First-principles data

[HSE06] GaAl6P4As3 (Imm2, no. 44), silicon on the phosphorus site (site 2 of 2), site fraction 1/8 (remark: doubtful): total magnetic moment per cell = 0.500 μB, maximum site-projected spin moment = 0.072 μB
[PBEsol] Sc2ZnO4 spinel, lead on the scandium site, site fraction 1/8 (remark: doubtful): total magnetic moment per cell = 0.246 μB, maximum site-projected spin moment = 0.046 μB
[vdW-DF-cx] CaSc2O4 (I41/amd, no. 141), phosphorus on the oxygen site, site fraction 1/16: total magnetic moment per cell = 1 μB, maximum site-projected spin moment = 0.577 μB
[PBEsol] CaHf2Ni9 (C2/m, no. 12), platinum on the nickel site (site 2 of 3), site fraction 1/27 (remark: doubtful: two programs disagree under PBEsol): total magnetic moment per cell = 1.329 μB
[WC] La2ScInO6 (P21/c, no. 14), lead on the indium site, site fraction 1/4: total magnetic moment per cell = 0.952 μB, maximum site-projected spin moment = 0.225 μB
[PBEsol] AgC2N3 (Pnma, no. 62), arsenic on the carbon site (site 2 of 2), site fraction 1/16: total magnetic moment per cell = 1.001 μB, maximum site-projected spin moment = 0.341 μB
[r2SCAN] CuCr4AlSe8 (F-43m, no. 216), iodine on the selenium site (next to 3 Cr and 1 Cu), doped with 12.5% iodine: total magnetic moment per cell = 12.97 μB, maximum site-projected spin moment = 3.386 μB
[PBEsol] Cs2RbGaF6 (Fm-3m, no. 225), neutral vacant rubidium site, 40-atom simulation cell: total magnetic moment per cell = 1 μB, maximum site-projected spin moment = 0.077 μB
[rVV10] trigonal Se (P3121, no. 152), substitutional manganese atom, doped with 5.56% manganese: total magnetic moment per cell = 3 μB, maximum site-projected spin moment = 3.053 μB
[optB88-vdW] ZrSn4S10, P substituting for S (site 2 of 5) in a sheet, 1 in 20: total magnetic moment per cell = 1 μB, maximum site-projected spin moment = 0.594 μB
[r2SCAN] MgCdZn2O4 (P-42m, no. 111), neutral vacant cadmium site, 32-atom simulation cell: total magnetic moment per cell = 2 μB, maximum site-projected spin moment = 0.332 μB
[r2SCAN+D3(BJ)-ATM] Ga3NPAs (P3m1), neutral P vacancy (site 1 of 2), 48-atom cell (remark: doubtful: the moment doesn't fit the electron count, so bands are partly filled on this k-mesh): total magnetic moment per cell = 1.178 μB, maximum site-projected spin moment = 0.114 μB
[LDA+U] melilite-type K2CoV2O7, neutral vacant oxygen site (next to 1 Co and 1 V), 24-atom simulation cell: total magnetic moment per cell = 6 μB, maximum site-projected spin moment = 2.635 μB
[PBEsol+D3] zinc-blende AlAs (F-43m, no. 216), neutral vacant arsenic site, 54-atom simulation cell (remark: doubtful: the moment doesn't fit the electron count, so bands are partly filled on this k-mesh): total magnetic moment per cell = 0.750 μB, maximum site-projected spin moment = 0.120 μB
[WC] Si (C2/m), Al substituting for Si (site 1 of 4), 2.08% Al (remark: doubtful): total magnetic moment per cell = 0.190 μB, maximum site-projected spin moment = 0.015 μB
[r2SCAN] La3SeO3 (R-3, no. 148), nitrogen on the oxygen site, doped with 16.7% nitrogen: total magnetic moment per cell = 1 μB, maximum site-projected spin moment = 0.025 μB
[WC] ScAgV2O7 (C2, no. 5), tungsten on the vanadium site, site fraction 1/6: total magnetic moment per cell = 1 μB, maximum site-projected spin moment = 0.742 μB
[MS-B86bl] Mg2Zn2S3Te (P3m1), neutral F interstitial, 32-atom cell (remark: doubtful: the moment doesn't fit the electron count, so bands are partly filled on this k-mesh): total magnetic moment per cell = 0.556 μB, maximum site-projected spin moment = 0.121 μB
[PBEsol] Ga2B3P5 (Imm2, no. 44), silicon on the phosphorus site (next to 1 B), site fraction 1/15 (remark: doubtful): total magnetic moment per cell = 0.163 μB, maximum site-projected spin moment = 0.018 μB
[TASK] Al6PAs3Sb2 (Pm, no. 6), neutral vacant arsenic site (site 2 of 3), 24-atom simulation cell (remark: doubtful): total magnetic moment per cell = 0.325 μB, maximum site-projected spin moment = 0.037 μB
[mTASK] Y2Sc2GaN5 (R3m, no. 160), carbon on the nitrogen site (next to 3 Ga and 3 Y), site fraction 1/15: total magnetic moment per cell = 1 μB, maximum site-projected spin moment = 0.358 μB
[PBEsol] Rb2PtTe2 (C2/m), Fe substituting for Pt, 1 in 7: total magnetic moment per cell = 2 μB, maximum site-projected spin moment = 2.025 μB
[PBEsol] Ag4TeO4S (P213, no. 198), titanium on the silver site (6-fold site), site fraction 1/16: total magnetic moment per cell = 1 μB, maximum site-projected spin moment = 0.494 μB
[r2SCAN+D3(BJ)] CsC2O2 (C2/m, no. 12), nitrogen on the carbon site, site fraction 1/16: total magnetic moment per cell = 1 μB, maximum site-projected spin moment = 0.201 μB